First-principles data

- β-InSe: r2SCAN+rVV10, averaged at 300 K direction-averaged hole mass 0.32 mₑ; vs lab value: InSe (γ, R3m): hole mass = 0.73 m_e (in the basal plane, photoluminescence)
- BaBiI [P4/nmm]: r2SCAN, from the optical spectrum plasma frequency of the conduction electrons 4.65 eV
- shandite-type Rh₃In₂S₂: r2SCAN lowest plasma frequency ωp along any direction 3.05 eV, free-carrier plasma frequency along the direction where it is highest 3.07 eV, root-mean-square band velocity at EF 3.73 10⁵ m/s, electron mean free path–resistivity product λρ_0 20.4 10⁻¹⁶ Ω m², ρ × λ (best axis) 20.0 10⁻¹⁶ Ω m², resistivity × electron MFP, worst axis 20.5 10⁻¹⁶ Ω m²
- BaNbVO6 [Pc]: r2SCAN clamped-ion permittivity ε∞ computed with the r2SCAN functional 4.89